| crystal | symmetry | functional | volume [Å³/atom] |
|---|---|---|---|
| CoGa₂ | No. 70 | PBEsol | 13.7 |
| HfTi4N5 | I4/mmm | HSE06 | 9.9 |